Calculated properties

Within LDA, Ti2B2C (R-3m, no. 166) (compare: mixture) is found to have a LDA equilibrium volume of 8.79 Å3/atom and a LDA formation energy of -1.059 eV atom⁻¹.
Fe9Ir7 (Pm-3m, no. 221) was studied in PBE, where its density ρ equals 14.48 g cm⁻³, its signed distance to the hull of all other phases (positive above) equals 70 meV/atom, its E_coh per atom equals 5.99 eV atom⁻¹ and its Fermi-level density of states equals 0.47 per eV per atom.